First-principles data

1L-SnSe in the SnS-type phase, under -1% biaxial strain, relaxed from a polar initial structure by r2SCAN+rVV10 (remark: not checked against measurements) → lattice constant along the armchair axis 4.437 Å, lattice constant along the zigzag axis 4.134 Å, thickness between its outer atomic planes 2.96 Å, polar displacement of the metals along the armchair axis 0.329 Å, in-plane 2D polarization 293 pC/m, effective charge of a metal atom over its polar displacement 5.1 e